First-principles data

Q: What does ωB97M-V//ωB97X-D3(BJ) give for gaseous SiH3(OAc) (name: (acetato)silane)?
A: The cation relaxation energy, E(relaxed) − E(at neutral geometry), for a cation in loosely bound fragments is -0.65 eV.

Task: estimate the r2SCAN on r2SCAN+rVV10 geometries result for one NH3 molecule in a-C:H with a hydrogen content of 36 at.% (simulation cell C96H54) (min.-energy site, 1 cell, d(center–nearest atom) = 2.6 Å in pristine glass, min. contact d(H···H) = 2.43 Å) (remark: not checked against measurements; the glass is a bond-switching model; for the intact gas, which may also react with the glass).
Answer: E(host + dissolved gas) − E(host) − E(free gas) -0.31 eV

Task: estimate the r2SCAN meta-GGA result for Mg on Si's site next to interstitial H in α-quartz SiO2 (P3221) (net spin 0 μB at charge +1 and 1 μB at charge 0, in a metastable form at charge 0) (remark: it has rearranged away from the named sites; one vibration describes it poorly; from an extrapolated curve; such values missed their lab check).
Answer: Huang–Rhys factor on the q = +1 potential energy surface, starting from the q = 0 structure 39

Task: estimate the TASK result for ZrCo2Si2 (I4/mmm) (remark: not checked against measurements).
Answer: Fermi surface area (both spin channels included) 23.8 Å⁻², mean Fermi velocity vF 5.43 ×10⁵ m/s and density of states at the Fermi level 0.394 states/(eV atom)

Q: What does rev-vdW-DF2//r2SCAN+rVV10 give for the reaction O-H* + BCl3 → O-BCl2* + HCl (first ligand exchange) on hydroxylated monoclinic ZrO2(-111) with 4.5 bridging OH/nm² (1.33 nm² surface cell) (remark: r2SCAN+rVV10 missed its lab check on barriers)?
A: The activation barrier relative to the adsorbed state is 1.10 eV, the TS energy vs. separated reactants is -0.96 eV and the reverse activation barrier with an intermediate as starting state is 1.70 eV.

Task: estimate the detailed balance with unit sticking on r2SCAN+rVV10//rev-vdW-DF2 result for Ru(CO)5 on the Al-terminated (100) surface of RuAl (remark: the same calculation in rev-vdW-DF2 missed its lab check on binding energies).
Answer: log₁₀ of the desorption rate coefficient in s⁻¹ at 200 °C -4.6, log₁₀ of the desorption rate coefficient in s⁻¹ at 300 °C -0.4 and log₁₀ of the desorption rate coefficient in s⁻¹ at 400 °C 2.6

Q: What does HSE06 on r2SCAN geometries give for an O atom (bonded to 1 In, 1 Ga and 2 Zn; 3.41 Å from the defect) at an O vacancy (charge +2; the missing O was bonded to 1 In, 1 Ga and 1 Zn; nearest metals In at 2.8 Å, Zn at 2.9 Å, Ga at 3.1 Å, In at 3.3 Å and Ga at 3.5 Å) in non-crystalline In–Ga–Zn oxide with [In]:[Ga]:[Zn] = 2:3:1 (remark: such values missed their lab check; a learned potential made the glass; includes a lasting rearrangement of the glass)?
A: The C_Q(¹⁷O) is 1.67 MHz.

Task: estimate the vdW-DF2 result for BEt3 adsorbed on bare Cu(111) (intact molecule, surface coverage 1.14 nm^-2) (remark: the same calculation in r2SCAN+rVV10 missed its lab check).
Answer: E_slab+ads − E_slab − E_ads,free -0.59 eV

Q: What does RPBE//rev-vdW-DF2 give for the CH3CH2C* → CH3CHC* + H* step on the Si-terminated PtSi(011) slab (axes b < a < c) (remark: not checked against measurements; the surface itself rearranges)?
A: The reaction energy with each species adsorbed separately is -0.49 eV.

Task: estimate the PBEsol ΔSCF on r2SCAN+rVV10 geometries result for a C atom (bonded to 3 H and C) of intact adsorbed BuNH2 on Ru(0001) (clean surface) (0.99 nm⁻² coverage) (remark: its lab check passed, but had no case like this).
Answer: binding energy of the C 1s photoemission line (zero at the Fermi level, calibrated using one measured line) 284.44 eV

Q: What does r2SCAN on r2SCAN+rVV10 geometries give for a Ga atom (bonded to 3 C, and to Ni and 2 Al of the surface) of intact adsorbed GaEt3 on pristine NiAl(110) (1.08 nm⁻² coverage) (remark: at best metastable, as a reacted form is lower)?
A: The Ga Bader charge (ground state) is 0.88 e, the Bader charge on Ga in the core-hole state, including the charge of the hole is 0.86 e and the Bader electrons gained by the adsorbate upon core-hole creation (overestimates the charge transfer) is 0.84.

Task: estimate the r2SCAN ΔSCF on r2SCAN+rVV10 geometries result for a C atom (bonded to 2 H, C and Al, and to Zn of the surface) of intact adsorbed AlEt3 on bare amorphous InGaZnO4 (coverage 0.86 per nm²) (remark: its lab check passed, but had no case like this; one small patch, and a learned potential made the glass; at best metastable, as a reacted form is lower).
Answer: binding energy Eb of the carbon 1s level with respect to the vacuum level of the surface without adsorbates (calibrated to one measured line) 290.18 eV

Task: estimate the RPBE//r2SCAN+rVV10 result for the etch step *MoF4 + *F → MoF5(g) (the Mo is an adatom, and takes F from the terrace) on Mo(110) with a terrace F density of 0.9 per nm² (1.12 nm² surface cell) (remark: not checked against measurements).
Answer: ΔE_rxn (to adsorbed products) 1.10 eV and reaction energy, final state the adsorbed product in its most stable form found 0.46 eV

Q: What does B2GP-PLYP-D3(BJ)//ωB97X-D3(BJ) give for the gas-phase dissociation InMe(OtBu) → InMe + OtBu (remark: not checked against measurements)?
A: The BDE(0 K) is 2.01 eV.

Task: estimate the scalar-relativistic LDA result for an isolated pair of neutral Ru and Bi atoms (lowest electronic state found, relative to the separate atoms) (remark: not checked against measurements; lacks spin-orbit coupling, which matters here).
Answer: potential energy of interaction with the atoms 2 Å apart -0.996 eV, potential energy of interaction with the atoms 2.2 Å apart -3.239 eV and potential energy of interaction with the atoms 2.4 Å apart -3.638 eV

Task: estimate the B2GP-PLYP-D3(BJ)//ωB97X-D3(BJ) result for the ZrF3(C2H4) + F channel of gas-phase ZrF4(C2H4) dissociation (remark: not checked against measurements).
Answer: BDE(0 K) 6.02 eV

Q: What does r2SCAN-D4//ωB97X-D3(BJ) give for gaseous AsCl2(NEt2) (name: dichloro(diethylamino)arsine) (remark: not checked against measurements; the ion is at best metastable)?
A: The adiabatic IP is 7.97 eV.

Q: What does HSE06 hybrid DFT give for N in an interstitial position (N_{i}) in indium monoantimonide (remark: an unsure finite-size correction; a lower state may be missing; this method missed its lab check on levels)?
A: The ZPL position for electron capture by a center of charge +1 is 0.20 eV and the Franck–Condon shift for electron capture at charge +1 is 0.66 eV.

Q: What does r2SCAN meta-GGA give for the I3 (T2) stacking fault on (0001) in gallium mononitride (P63mc, hexagonal) (remark: not checked against measurements)?
A: The fault energy per unit area is 50.0 mJ/m² and the unrelaxed fault energy is 50.6 mJ/m².

Task: estimate the ωB97M-V//PBE0-D3(BJ) result for the gas-phase reaction InMe2(iBu) → InMe2 + iBu (remark: not checked against measurements).
Answer: BDE at 298 K 256.5 kJ mol⁻¹, Gibbs free energy of reaction at 298 K and 1 bar 201 kJ mol⁻¹, Gibbs free energy of reaction at 500 K and 1 bar 160 kJ mol⁻¹ and Gibbs free energy of reaction at 700 K and 1 bar 120 kJ mol⁻¹

Q: What does harmonic transition-state theory on optB88-vdW//rev-vdW-DF2 give for the reaction Rh(acac)(cod)* → Rh(CH3C(O)CHC(CH2)O)(cod)* + H* on Rh(211) (acac: acetylacetonate, cod: 1,5-cyclooctadiene) (remark: the same calculation in rev-vdW-DF2 missed its lab check on barriers)?
A: The lg(k_fwd/s⁻¹) at 200 °C is 7.5, the lg(k_fwd/s⁻¹) at 300 °C is 8.4, the lg(k_fwd/s⁻¹) at 400 °C is 9.0, the log10 of the reverse rate constant in s⁻¹ at 300 °C, per site at unit coverages is -0.8 and the log10 of the reaction probability per gas-surface collision at 300 °C is 0.0.

Task: estimate the RPBE ΔSCF on r2SCAN+rVV10 geometries result for a surface Ta atom (bonded to 5 N, and to N of the adsorbate; 0.5 Å below the adsorbate-free surface's top heavy atom) beside intact adsorbed pyridine on TaN(100) (cubic, clean, distorted) (0.65 nm⁻² coverage) (remark: its lab check passed, but had no case like this; the thin slab distorts; the surface is metastable, as it has a lower form; the slab is probably too thin, so it may be 0.4 eV off).
Answer: Ta 4f7/2 chemical shift referenced to the substrate's own Ta 4f7/2 line -0.05 eV

Task: estimate the scalar-relativistic r2SCAN result for an isolated As⁰–La⁰ atom pair (lowest-lying state found, classical elastic scattering, repulsive part of the interaction, vs. relative kinetic energy) (remark: not checked against measurements).
Answer: momentum-transfer cross section at 100 eV 5.20 Å², momentum-transfer cross section at 300 eV 3.21 Å², momentum-transfer cross section at 1000 eV 1.75 Å² and momentum-transfer cross section at 3000 eV 0.921 Å²

Task: estimate the r2SCAN meta-GGA result for In migration by the vacancy mechanism in wurtzite AlN (P63mc) (path: the lowest for long-range travel within one plane, on Al's site, paired with a vacancy of Al, charge -3) (remark: a rival form or path lies close; not checked against measurements).
Answer: ΔP_min, lowest principal value of the transition-state elastic dipole tensor less the orientational average of the ground-state one (P > 0 for expansion) -14.2 eV, middle principal value of the elastic dipole difference between the transition state and the orientational average of the ground state, positive for expansion 0.8 eV and max. principal value of the migration dipole tensor, transition state minus orientational average of the ground state (> 0 for expansion) 6.3 eV